DFT results

Q: What does TASK give for thallium arsenic selenide (Tl3AsSe3) in R3m (on the r2SCAN+rVV10 structure)?
A: The computed band gap is 1.55 eV.
When Tl3AsSe3 (R3m) is measured, the band gap is 1.3 eV.